Calculated properties

Task: estimate the r2SCAN+rVV10 result for Zn_6/MgO(100) (clean surface) (lowest flat-lying form) (remark: the flat form isn't level).
Answer: minimum Zn-Zn interatomic distance in the cluster 2.48 angstrom, nearest-neighbor distance to a surface O atom 2.17 angstrom, Bader charge transfer from the cluster to the support (positive when the cluster loses electrons) -0.22 e, cluster-projected net spin moment, Hirshfeld scheme 0.0 μ_B and E_adh (vs. isolated cluster at its as-adsorbed geometry, positive if bound) 2.22 eV